DFT results

harmonic transition-state theory on rev-vdW-DF2 gives Al(C2H5)3F(ads) → Al(C2H5)2F(ads) + C2H5(ads) on mixed-terminated (Al/Ir) IrAl(110) (remark: this method missed its lab check on barriers) a log10 of the reverse rate constant in s⁻¹ at 300 °C, per site at unit coverages of 4.4.

HSE06-D3//r²SCAN+rVV10 gives WF6 on clean monoclinic HfO2(-111) (coverage 0.76 per nm², reacted: split into WF5 (on Hf and O) and F (on Hf), 1 W-F bond opened) (remark: not checked against measurements; other products may be lower) an energy of reactive adsorption from the gas phase, negative for exothermic adsorption of -2.96 eV.

r²SCAN on r²SCAN+rVV10 geometries predicts that one CO molecule in amorphous SiBCN with 8 at.% H (Si28B24N54C8H10 model) (deepest energy well in a single cell, centered 2.71 Å from the closest atom of the undisturbed matrix, with a closest contact of 2.39 Å between C and H) (remark: not checked against measurements; the glass is a bond-switching model; for the intact gas, which may also react with the glass) has a solution energy (relative to the free gas, negative if bound) of -0.01 eV.

PBE0-D3(BJ)/SMD//B3LYP-D4 predicts that the cleavage of the Si–O bond by aqueous F⁻ in the Si(OSiH3)3-OSiH3 cluster model of SiO2 (1 M etchant, 3 more waters treated explicitly, associative channel) (remark: this method missed its lab check) has a ΔG‡ at 25 °C (maximum rise in G from the reactants or any prior minimum) of 85.6 kJ/mol and a log10 of the Eyring rate constant per bond (s⁻¹) at 25 °C and 1 M etchant of -2.2.